First-principles data

## single Ru adatom on fluorinated α-Al2O3(0001), with 15.3 bridging F per nm², unreacted with the surface
r²SCAN+rVV10 results
remark: this method missed its lab check
adatom adsorption energy vs. free atom, sign chosen so that positive means bound: 0.17 eV